Calculated properties

crystal & space group & system & method & result & experiment \\
\hline
BiHg$_{2}$Ca$_{2}$Na$_{2}$K$_{2}$SbAs$_{2}$ & Pmn2$_{1}$, #31 & - & r2SCAN meta-GGA & calculated density 5.35 g/cm3; energy relative to competing phases 44 meV atom⁻¹; cohesive energy 2.33 eV/atom & - \\
ZnGeN2 & P-4m2 & - & a fit to the RPA's screening (on r2SCAN's bands) & inverse screening length μ 1.43 Å⁻¹ & - \\
InMg$_{2}$PN$_{4}$ & Pmn2$_{1}$, #31 & - & r2SCAN, without spin-orbit coupling, over all directions & conduction-band effective mass 0.31 m_e & - \\
Fe$_{6}$Ti$_{6}$H & P4/mmm, #123 & - & r2SCAN meta-GGA & maximum local moment m$_{max}$ 2.03 μ_B; saturation magnetisation μ_0M_s 0.26 T; Fermi-level spin polarization magnitude 1 % & - \\
Sc2GaAl & Amm2 & (013) surface & r2SCAN meta-GGA & γ$_{surf}$ 1.45 J m⁻² & - \\
KTP-type KGeO$_{5}$P & - & - & r2SCAN meta-GGA & net spin moment 0.00 μ_B/atom & - \\
K$_{4}$Cu$_{3}$O$_{5}$B & Pnma, #62 & temperature: 300 & Boltzmann equation in r2SCAN+U & mean fractional linewidth ⟨Γ/ω⟩ at T = 300 K from the r2SCAN+U phonon Boltzmann equation 6.50 %; wave-like tunneling fraction of the lattice thermal conductivity at 300 K from the Boltzmann transport equation with r2SCAN+U 42.93 % & - \\
BiBr$_{3}$ & R$\bar{3}$c, #167 & - & r2SCAN meta-GGA & calculated density 5.39 g/cm3; energy relative to competing phases 42 meV atom⁻¹ & BiBr3 (P21/c): density 5720 kg/m³ (298 K) \\
TiPtO$_{4}$ & Cmmm, #65 & - & r2SCAN meta-GGA & calculated density 7.96 g/cm3; energy relative to competing phases 14 meV atom⁻¹; cohesive energy 5.58 eV/atom & - \\
Ga$_{2}$AuLi(1 1 0) slab & Fm$\bar{3}$m, #225 & - & r2SCAN meta-GGA & E$_{vac}$ − E$_{F}$ 3.78 eV & - \\
Ti$_{3}$Mg$_{2}$O$_{8}$(0 2 3) slab & P$\bar{1}$, #2 & - & r2SCAN meta-GGA & γ$_{surf}$ 1.20 J m⁻² & - \\
NaVO3 & R-3 & - & r2SCAN+rVV10 & net spin moment 0.00 μ_B/atom & - \\